In2Al3N5 (R3m), +1% biaxial strain in the (0001) plane
functional: GGA-PBEsol
volume: 12.6 Å³/atom